| Formula | System | Theory | Remark | WF of the uncoated surface [eV] |
|---|---|---|---|---|
| clean copper (111) surface | ordered monolayer of the thiol C12H10S (R-SH → RS* + ½ H2, R = biphenyl-4-yl), surface density 3.64 molecules per nm², 1 in each cell | BEEF-vdW on rev-vdW-DF2 geometries | not checked against measurements | 4.99 |